DFT results

Formula	Case	Functional	Remark	Result
pristine Ru(0001)	RuO4 adsorbed on a full inhibitor layer of diethyl sulfide (bound by Et2S → C2H5S* + C2H5*; 2.5 per nm²), less one molecule per cell,, 1.57 nm² surface unit cell	transition-state theory on optB88-vdW//r2SCAN+rVV10	not checked against measurements; a structure isn't fully relaxed; with estimated vibrations	Arrhenius activation energy of molecular desorption (250 °C) 4.22 eV; log10 of the rate constant of molecular desorption in s⁻¹ (150 °C) -32.6; log10 of the rate constant of molecular desorption in s⁻¹ (250 °C) -23.0; log10 of the rate constant of molecular desorption in s⁻¹ (350 °C) -16.5
bare W(110)	Mo(CO)6 adsorbed on a full inhibitor layer of trimethoxy(phenyl)silane (bound by SiPh(OMe)3 → SiC9H13O3* + ½ H2; 1.3 per nm²), less one molecule per cell,, 1.48 nm² cell	transition-state theory on rev-vdW-DF2//r2SCAN+rVV10	not checked against measurements; the adsorbed molecule has taken so much charge that it has all but reacted; with estimated vibrations	Arrhenius activation energy of molecular desorption (250 °C) 4.61 eV; log10 of the rate constant of molecular desorption in s⁻¹ (150 °C) -35.5; log10 of the rate constant of molecular desorption in s⁻¹ (250 °C) -24.9; log10 of the rate constant of molecular desorption in s⁻¹ (350 °C) -17.8
bare TiN(100) surface	(cyclopentadienyl)tris(dimethylamido)zirconium adsorbed, 1.16 nm² surface unit cell	transition-state theory on optB88-vdW//r2SCAN+rVV10	not checked against measurements; crowded by its periodic images	Arrhenius activation energy of molecular desorption (250 °C) 2.13 eV; log10 of the rate constant of molecular desorption in s⁻¹ (150 °C) -2.0; log10 of the rate constant of molecular desorption in s⁻¹ (250 °C) 2.9; log10 of the rate constant of molecular desorption in s⁻¹ (350 °C) 6.2; log10 of the rate constant of molecular desorption in s⁻¹ (450 °C) 8.5
monoclinic HfO₂(1̄11) chlorinated to 2.3 Cl/nm² at terminal sites and 6.9 Cl/nm² at bridging sites	bis(ethylbenzene)molybdenum adsorbed, 1.31 nm² surface unit cell	transition-state theory on HSE06-D3(BJ)//r2SCAN+rVV10	not checked against measurements; an electron probably moves on adsorption; includes the strain of a crowded layer; its electronic state is in doubt	Arrhenius activation energy of molecular desorption (250 °C) 0.82 eV; log10 of the rate constant of molecular desorption in s⁻¹ (150 °C) 8.2; log10 of the rate constant of molecular desorption in s⁻¹ (250 °C) 10.1; log10 of the rate constant of molecular desorption in s⁻¹ (350 °C) 11.4; log10 of the rate constant of molecular desorption in s⁻¹ (450 °C) 12.3
Si0.5Ge0.5(100)-(2×1), with one H on each dimer atom	MoF6 adsorbed, 1.22 nm² cell	transition-state theory on HSE06-D3(BJ)//r2SCAN+rVV10	not checked against measurements; an electron probably moves on adsorption; its electronic state is in doubt; one random arrangement of the alloy	Arrhenius activation energy of molecular desorption (250 °C) 0.49 eV; log10 of the rate constant of molecular desorption in s⁻¹ (150 °C) 9.0; log10 of the rate constant of molecular desorption in s⁻¹ (250 °C) 10.1; log10 of the rate constant of molecular desorption in s⁻¹ (350 °C) 10.9; log10 of the rate constant of molecular desorption in s⁻¹ (450 °C) 11.4
OH-terminated amorphous SiO₂ (4.1 OH nm⁻²)	tris(methylcyclopentadienyl)yttrium adsorbed on a full inhibitor layer of (dimethylamino)trimethylsilane (bound by SiMe3(NMe2) + H* → SiC3H9* + C2H7N; 2.8 per nm²), less one molecule per cell,, 1.45 nm² surface unit cell	transition-state theory on optB88-vdW//r2SCAN+rVV10	not checked against measurements; one patch of a glass that a learned potential made; the slab has a lower form; with estimated vibrations	Arrhenius activation energy of molecular desorption (250 °C) 1.16 eV; log10 of the rate constant of molecular desorption in s⁻¹ (150 °C) 4.4; log10 of the rate constant of molecular desorption in s⁻¹ (250 °C) 7.1; log10 of the rate constant of molecular desorption in s⁻¹ (350 °C) 8.8
hydroxylated rutile SnO₂(110) carrying 4.7 terminal OH per nm² and 4.7 bridging OH per nm²	HfCl4 adsorbed on a full inhibitor layer of (dimethylamino)trimethylsilane (bound by SiMe3(NMe2) + H* → SiC3H9* + C2H7N; 2.3 per nm²), less one molecule per cell,, 1.29 nm² surface unit cell	transition-state theory on rev-vdW-DF2//r2SCAN+rVV10	not checked against measurements; sensitive to the slab's thickness; with estimated vibrations	Arrhenius activation energy of molecular desorption (250 °C) 1.41 eV; log10 of the rate constant of molecular desorption in s⁻¹ (150 °C) 1.2; log10 of the rate constant of molecular desorption in s⁻¹ (250 °C) 4.4; log10 of the rate constant of molecular desorption in s⁻¹ (350 °C) 6.6
disordered RuO2 layer on Ru(0001), with 3.8 OH per nm² (a model of ruthenium's native oxide), carrying the product of O-H* + MoOF4 → O-MoOF3* + HF	H2 adsorbed, 1.57 nm² surface unit cell	transition-state theory on optB88-vdW//r2SCAN+rVV10	not checked against measurements; its electronic state is in doubt; one patch of a glass that a learned potential made	Arrhenius activation energy of molecular desorption (250 °C) 0.03 eV; log10 of the rate constant of molecular desorption in s⁻¹ (150 °C) 12.3; log10 of the rate constant of molecular desorption in s⁻¹ (250 °C) 12.4; log10 of the rate constant of molecular desorption in s⁻¹ (350 °C) 12.4; log10 of the rate constant of molecular desorption in s⁻¹ (450 °C) 12.4
Mo(110)-(2×1)-O (0.5 ML, threefold hollow sites)	MoCl5 adsorbed on a full inhibitor layer of aniline (bound by aniline → C6H6N* + ½ H2; 3.9 per nm²), less one molecule per cell,, 1.82 nm² surface unit cell	transition-state theory on r2SCAN+rVV10	not checked against measurements; the adsorbed precursor is ionized, so this holds only at about one per cell; with estimated vibrations	Arrhenius activation energy of molecular desorption (400 °C) 1.22 eV; log10 of the prefactor of molecular desorption in s⁻¹ (400 °C) 16.8; log10 of the rate constant of molecular desorption in s⁻¹ (250 °C) 5.1; log10 of the rate constant of molecular desorption in s⁻¹ (400 °C) 7.7; log10 of the rate constant of molecular desorption in s⁻¹ (550 °C) 9.4
amorphous MoO3 with 4.1 OH per nm² (a model of molybdenum's native oxide)	bis(cyclopentadienyl)ruthenium adsorbed, 1.46 nm² cell	transition-state theory on HSE06-D3(BJ)//r2SCAN+rVV10	not checked against measurements; a structure isn't fully relaxed; an electron probably moves on adsorption; its electronic state is in doubt; one patch of a glass that a learned potential made; the adsorbed molecule is an ion	Arrhenius activation energy of molecular desorption (250 °C) 1.24 eV; log10 of the rate constant of molecular desorption in s⁻¹ (150 °C) 1.0; log10 of the rate constant of molecular desorption in s⁻¹ (250 °C) 3.9; log10 of the rate constant of molecular desorption in s⁻¹ (350 °C) 5.8; log10 of the rate constant of molecular desorption in s⁻¹ (450 °C) 7.1
clean CoSi₂(111) terminated by a Si-Co-Si trilayer	tetrakis(dimethylamido)hafnium adsorbed on a full inhibitor layer of (dimethylamino)trimethylsilane (bound by SiMe3(NMe2) → SiC5H14N* + H*; 2.7 per nm²), 1.10 nm² surface unit cell	transition-state theory on optB88-vdW//r2SCAN+rVV10	not checked against measurements; with estimated vibrations	Arrhenius activation energy of molecular desorption (250 °C) 0.87 eV; log10 of the rate constant of molecular desorption in s⁻¹ (150 °C) 8.7; log10 of the rate constant of molecular desorption in s⁻¹ (250 °C) 10.7; log10 of the rate constant of molecular desorption in s⁻¹ (350 °C) 12.0
pristine Cu(111)	HfCl4 adsorbed on a full inhibitor layer of thiophene (bound by thiophene → C4H3S* + ½ H2; 4.7 per nm²), 1.48 nm² surface unit cell	transition-state theory on r2SCAN+rVV10	not checked against measurements; with estimated vibrations	Arrhenius activation energy of molecular desorption (250 °C) 0.48 eV; log10 of the prefactor of molecular desorption in s⁻¹ (250 °C) 16.8; log10 of the rate constant of molecular desorption in s⁻¹ (150 °C) 11.1; log10 of the rate constant of molecular desorption in s⁻¹ (250 °C) 12.2; log10 of the rate constant of molecular desorption in s⁻¹ (350 °C) 12.9
hydroxylated monoclinic ZrO₂ (1̄11) surface with a bridging OH density of 4.5 nm⁻²	tris(acetylacetonato)ruthenium adsorbed, 1.33 nm² surface unit cell	transition-state theory on optB88-vdW//r2SCAN+rVV10	not checked against measurements; a lower, reacted state exists	Arrhenius activation energy of molecular desorption (250 °C) 1.38 eV; log10 of the rate constant of molecular desorption in s⁻¹ (150 °C) 4.2; log10 of the rate constant of molecular desorption in s⁻¹ (250 °C) 7.3; log10 of the rate constant of molecular desorption in s⁻¹ (350 °C) 9.4; log10 of the rate constant of molecular desorption in s⁻¹ (450 °C) 11.0
amorphous Si₂N₂O (1.7 NH₂/nm², 3.4 OH/nm², 3.4 NH/nm²)	bis(ethylcyclopentadienyl)ruthenium adsorbed on a full inhibitor layer of (dimethylamino)trimethylsilane (bound by SiMe3(NMe2) + H* → SiC3H9* + C2H7N; 2.5 per nm²), 1.18 nm² surface unit cell	transition-state theory on r2SCAN+rVV10	not checked against measurements; one patch of a glass that a learned potential made; the slab has a lower form; with estimated vibrations	Arrhenius activation energy of molecular desorption (250 °C) 0.56 eV; log10 of the prefactor of molecular desorption in s⁻¹ (250 °C) 18.2; log10 of the rate constant of molecular desorption in s⁻¹ (150 °C) 11.5; log10 of the rate constant of molecular desorption in s⁻¹ (250 °C) 12.8
wz-CoO(0001) with 5.7 bridging OH nm⁻², as a model of the native oxide on cobalt	MoCl5 adsorbed on a full inhibitor layer of butylphosphonic acid (bound by BuPO3H2 → PC4H10O3* + H*; 2.8 per nm²), less one molecule per cell,, 1.40 nm² surface unit cell	transition-state theory on HSE06-D3(BJ)//r2SCAN+rVV10	not checked against measurements; its electronic state is in doubt; with estimated vibrations	Arrhenius activation energy of molecular desorption (400 °C) 1.74 eV; log10 of the rate constant of molecular desorption in s⁻¹ (250 °C) 0.9; log10 of the rate constant of molecular desorption in s⁻¹ (400 °C) 4.7; log10 of the rate constant of molecular desorption in s⁻¹ (550 °C) 7.0
pristine Rh(111)	tetrakis(dimethylamido)hafnium adsorbed on a full inhibitor layer of (dimethylamino)trimethylsilane (bound by SiMe3(NMe2) → SiC5H14N* + ½ H2; 2.0 per nm²), 0.99 nm² surface unit cell	transition-state theory on optB88-vdW//r2SCAN+rVV10	not checked against measurements; its electronic state is in doubt; r2SCAN+rVV10's magnetism here may be an artefact; with estimated vibrations	Arrhenius activation energy of molecular desorption (250 °C) 1.15 eV; log10 of the rate constant of molecular desorption in s⁻¹ (150 °C) 5.4; log10 of the rate constant of molecular desorption in s⁻¹ (250 °C) 8.0; log10 of the rate constant of molecular desorption in s⁻¹ (350 °C) 9.8
bare Co(0001)	dicarbonyl(cyclopentadienyl)cobalt adsorbed on a full inhibitor layer of aniline (bound by aniline → C6H6N* + ½ H2; 2.0 per nm²), 1.47 nm² cell	transition-state theory on r2SCAN+rVV10	not checked against measurements; the inhibitors move aside, over an unknown barrier; with estimated vibrations	Arrhenius activation energy of molecular desorption (250 °C) 0.68 eV; log10 of the prefactor of molecular desorption in s⁻¹ (250 °C) 17.2; log10 of the rate constant of molecular desorption in s⁻¹ (150 °C) 9.0; log10 of the rate constant of molecular desorption in s⁻¹ (250 °C) 10.6; log10 of the rate constant of molecular desorption in s⁻¹ (350 °C) 11.6
amorphous WO3 with 4.1 OH per nm² (a model of tungsten's native oxide)	MoCl5 adsorbed on a full inhibitor layer of ethanol (bound by EtOH + OH* → C2H5O* + H2O; 3.4 per nm²), 1.46 nm² cell	transition-state theory on r2SCAN+rVV10	not checked against measurements; one patch of a glass that a learned potential made; with estimated vibrations	Arrhenius activation energy of molecular desorption (400 °C) 0.99 eV; log10 of the prefactor of molecular desorption in s⁻¹ (400 °C) 17.3; log10 of the rate constant of molecular desorption in s⁻¹ (250 °C) 7.8; log10 of the rate constant of molecular desorption in s⁻¹ (400 °C) 9.9; log10 of the rate constant of molecular desorption in s⁻¹ (550 °C) 11.2
OH-terminated wurtzite ZnO(0001) with a bridging hydroxyl density of 5.6 nm⁻²	MoF6 adsorbed, 1.08 nm² surface unit cell	transition-state theory on optB88-vdW//r2SCAN+rVV10	not checked against measurements; includes a rearrangement of the surface; the polar slab has an unscreened field	Arrhenius activation energy of molecular desorption (250 °C) 2.87 eV; log10 of the rate constant of molecular desorption in s⁻¹ (150 °C) -16.9; log10 of the rate constant of molecular desorption in s⁻¹ (250 °C) -10.3; log10 of the rate constant of molecular desorption in s⁻¹ (350 °C) -5.9; log10 of the rate constant of molecular desorption in s⁻¹ (450 °C) -2.7
uncovered cubic TaN(100) in a distorted form	MoO2Cl2 adsorbed on a full inhibitor layer of acetic acid (bound by AcOH → C2H3O2* + ½ H2; 5.2 per nm²), 1.54 nm² surface unit cell	transition-state theory on rev-vdW-DF2//r2SCAN+rVV10	not checked against measurements; the adsorbed precursor is ionized, so this holds only at about one per cell; the ideal slab's distortion is peculiar to this cell; with estimated vibrations	Arrhenius activation energy of molecular desorption (400 °C) 0.70 eV; log10 of the rate constant of molecular desorption in s⁻¹ (250 °C) 9.7; log10 of the rate constant of molecular desorption in s⁻¹ (400 °C) 11.2; log10 of the rate constant of molecular desorption in s⁻¹ (550 °C) 12.1
bare Pt(111)	methoxo(methyl)bis(methylcyclopentadienyl)hafnium adsorbed, 1.07 nm² cell	transition-state theory on rev-vdW-DF2//r2SCAN+rVV10	this method missed its lab check on desorption; its electronic state is in doubt	Arrhenius activation energy of molecular desorption (250 °C) 1.65 eV; log10 of the rate constant of molecular desorption in s⁻¹ (150 °C) -0.6; log10 of the rate constant of molecular desorption in s⁻¹ (250 °C) 3.2; log10 of the rate constant of molecular desorption in s⁻¹ (350 °C) 5.7; log10 of the rate constant of molecular desorption in s⁻¹ (450 °C) 7.6
Cu₂O(100), 5.6 bridging OH per nm², as native-oxide model for Cu, with O-MoO₂Br* from MoO₂Br₂ + O-H* → O-MoO₂Br* + HBr	H2 adsorbed, 1.43 nm² surface unit cell	transition-state theory on r2SCAN+rVV10	not checked against measurements	Arrhenius activation energy of molecular desorption (250 °C) 0.01 eV; log10 of the prefactor of molecular desorption in s⁻¹ (250 °C) 12.4; log10 of the rate constant of molecular desorption in s⁻¹ (150 °C) 12.2; log10 of the rate constant of molecular desorption in s⁻¹ (250 °C) 12.3; log10 of the rate constant of molecular desorption in s⁻¹ (350 °C) 12.3; log10 of the rate constant of molecular desorption in s⁻¹ (450 °C) 12.3
bare TiSi₂(001) in the C54 phase	MoCl5 adsorbed on a full inhibitor layer of 3-hexyne (bound by hexyne → C6H9* + H*; 2.6 per nm²), less one molecule per cell,, 1.57 nm² surface unit cell	transition-state theory on rev-vdW-DF2//r2SCAN+rVV10	not checked against measurements; the slab has a lower form; with estimated vibrations	Arrhenius activation energy of molecular desorption (400 °C) 5.70 eV; log10 of the rate constant of molecular desorption in s⁻¹ (250 °C) -35.5; log10 of the rate constant of molecular desorption in s⁻¹ (400 °C) -23.3; log10 of the rate constant of molecular desorption in s⁻¹ (550 °C) -15.5
(0001) surface of β-Si₃N₄ bearing 6.0 Si-H bonds and 6.0 NH groups per square nanometer	(cyclopentadienyl)tris(dimethylamido)hafnium adsorbed, 1.50 nm² surface unit cell	transition-state theory on HSE06-D3(BJ)//r2SCAN+rVV10	not checked against measurements	Arrhenius activation energy of molecular desorption (250 °C) 0.81 eV; log10 of the rate constant of molecular desorption in s⁻¹ (150 °C) 9.0; log10 of the rate constant of molecular desorption in s⁻¹ (250 °C) 10.8; log10 of the rate constant of molecular desorption in s⁻¹ (350 °C) 12.1; log10 of the rate constant of molecular desorption in s⁻¹ (450 °C) 13.0